Y4C2TeS [#187] by r²SCAN => states at the Fermi level per eV per atom of its element (Y 4d) 0.15, states at the Fermi level per eV per atom of its element (C 2p) 0.041, states at the Fermi level per eV per atom of its element (Te 5s) 0.001, states at the Fermi level per eV per atom of its element (Te 5p) 0.26, states at the Fermi level per eV per atom of its element (S 3p) 0.013
NpPdBaTe3 [#11] by r2SCAN+rVV10 => states at the Fermi level per eV per atom of its element (Ba 5d) 0.070, states at the Fermi level per eV per atom of its element (Pd 4d) 0.50, states at the Fermi level per eV per atom of its element (Np 6d) 0.094, states at the Fermi level per eV per atom of its element (Np 5f) 0.44, states at the Fermi level per eV per atom of its element (Te 5s) 0.005, states at the Fermi level per eV per atom of its element (Te 5p) 0.26
Hf3Zr4TaN8 [R-3m] by r²SCAN => states at the Fermi level per eV per atom of its element (Hf 5d) 0.36, states at the Fermi level per eV per atom of its element (Zr 4d) 0.58, states at the Fermi level per eV per atom of its element (Ta 5d) 0.77, states at the Fermi level per eV per atom of its element (N 2p) 0.11
ZnCuLa [#12] by r²SCAN => states at the Fermi level per eV per atom of its element (La 5d) 0.92, states at the Fermi level per eV per atom of its element (La 4f) 0.11, states at the Fermi level per eV per atom of its element (Cu 3d) 0.075, states at the Fermi level per eV per atom of its element (Zn 3d) 0.008
Pd4Y3Ge6 [#11] by r²SCAN => states at the Fermi level per eV per atom of its element (Y 4d) 0.45, states at the Fermi level per eV per atom of its element (Pd 4d) 0.20, states at the Fermi level per eV per atom of its element (Ge 4s) 0.053, states at the Fermi level per eV per atom of its element (Ge 4p) 0.29
ZrCo3Si2 [P6/mmm] by r²SCAN => states at the Fermi level per eV per atom of its element (Zr 4d) 0.38, states at the Fermi level per eV per atom of its element (Co 3d) 0.55, states at the Fermi level per eV per atom of its element (Si 3p) 0.19
Ru5V4Ge [#123] by r²SCAN => states at the Fermi level per eV per atom of its element (V 3d) 1.44, states at the Fermi level per eV per atom of its element (Ru 4d) 0.50, states at the Fermi level per eV per atom of its element (Ge 4s) 0.083, states at the Fermi level per eV per atom of its element (Ge 4p) 0.078
Be4Pt5Ti [#123] by r²SCAN => states at the Fermi level per eV per atom of its element (Ti 3d) 0.72, states at the Fermi level per eV per atom of its element (Pt 5d) 0.18
Cu3PtNi2 [#166] by r²SCAN => states at the Fermi level per eV per atom of its element (Ni 3d) 1.16, states at the Fermi level per eV per atom of its element (Pt 5d) 0.40, states at the Fermi level per eV per atom of its element (Cu 3d) 0.19
PdMoTa6 [#139] by r²SCAN => states at the Fermi level per eV per atom of its element (Ta 5d) 0.46, states at the Fermi level per eV per atom of its element (Mo 4d) 0.39, states at the Fermi level per eV per atom of its element (Pd 4d) 0.18
Zr3CuS [Cmcm] by r²SCAN => states at the Fermi level per eV per atom of its element (Zr 4d) 1.30, states at the Fermi level per eV per atom of its element (Cu 3d) 0.26, states at the Fermi level per eV per atom of its element (S 3p) 0.054
Sn2Ni4Sc3 [#164] by r²SCAN => states at the Fermi level per eV per atom of its element (Sc 3d) 0.59, states at the Fermi level per eV per atom of its element (Ni 3d) 0.68, states at the Fermi level per eV per atom of its element (Sn 5s) 0.022, states at the Fermi level per eV per atom of its element (Sn 5p) 0.45
GaPd6Hf [#123] by r²SCAN => states at the Fermi level per eV per atom of its element (Hf 5d) 0.21, states at the Fermi level per eV per atom of its element (Pd 4d) 0.23, states at the Fermi level per eV per atom of its element (Ga 4s) 0.033, states at the Fermi level per eV per atom of its element (Ga 4p) 0.15
La2ReOs2B5 [C2] by r²SCAN => states at the Fermi level per eV per atom of its element (La 5d) 0.27, states at the Fermi level per eV per atom of its element (La 4f) 0.041, states at the Fermi level per eV per atom of its element (Re 5d) 0.38, states at the Fermi level per eV per atom of its element (Os 5d) 0.23, states at the Fermi level per eV per atom of its element (B 2p) 0.057
ScFe3Co8Ga4 [R-3m] by r²SCAN => states at the Fermi level per eV per atom of its element (Sc 3d) 0.24, states at the Fermi level per eV per atom of its element (Fe 3d) 0.17, states at the Fermi level per eV per atom of its element (Co 3d) 0.54, states at the Fermi level per eV per atom of its element (Ga 4s) 0.031, states at the Fermi level per eV per atom of its element (Ga 4p) 0.22
Ga2Ni4Y2Ba [#12] by r²SCAN => states at the Fermi level per eV per atom of its element (Ba 5d) 0.44, states at the Fermi level per eV per atom of its element (Y 4d) 0.72, states at the Fermi level per eV per atom of its element (Ni 3d) 0.59, states at the Fermi level per eV per atom of its element (Ga 4s) 0.027, states at the Fermi level per eV per atom of its element (Ga 4p) 0.60
FeTaZr2 [#99] by r²SCAN => states at the Fermi level per eV per atom of its element (Zr 4d) 0.85, states at the Fermi level per eV per atom of its element (Ta 5d) 0.54, states at the Fermi level per eV per atom of its element (Fe 3d) 0.50
Pd7SnSb2As2 [I4/mmm] by r²SCAN => states at the Fermi level per eV per atom of its element (As 4p) 0.38
Pd4CaSi12 [#204] by r²SCAN => states at the Fermi level per eV per atom of its element (Ca 3d) 0.22, states at the Fermi level per eV per atom of its element (Pd 4d) 0.092, states at the Fermi level per eV per atom of its element (Si 3p) 0.52
CeRhAl4Si2 [P4/mmm] by r²SCAN => states at the Fermi level per eV per atom of its element (Ce 5d) 0.37, states at the Fermi level per eV per atom of its element (Ce 4f) 1.06, states at the Fermi level per eV per atom of its element (Rh 4d) 0.066, states at the Fermi level per eV per atom of its element (Al 3p) 0.17, states at the Fermi level per eV per atom of its element (Si 3p) 0.17
Hf5NbC5 [C2/m] by r²SCAN => states at the Fermi level per eV per atom of its element (Hf 5d) 0.37, states at the Fermi level per eV per atom of its element (Nb 4d) 0.30, states at the Fermi level per eV per atom of its element (C 2p) 0.12
In2Pt9Ni [#123] by r²SCAN => states at the Fermi level per eV per atom of its element (Ni 3d) 0.84, states at the Fermi level per eV per atom of its element (Pt 5d) 0.87, states at the Fermi level per eV per atom of its element (In 5s) 0.11, states at the Fermi level per eV per atom of its element (In 5p) 0.10
PdIr2Rh9 [#123] by r²SCAN => states at the Fermi level per eV per atom of its element (Rh 4d) 1.15, states at the Fermi level per eV per atom of its element (Ir 5d) 1.08, states at the Fermi level per eV per atom of its element (Pd 4d) 0.77
AuZr4C2S [#187] by r²SCAN => states at the Fermi level per eV per atom of its element (Zr 4d) 0.66, states at the Fermi level per eV per atom of its element (Au 5d) 0.088, states at the Fermi level per eV per atom of its element (C 2p) 0.10, states at the Fermi level per eV per atom of its element (S 3p) 0.040